1. AlPtTa6 (space group Pm-3): DFT (r2SCAN) volume 17.3 Å³ per atom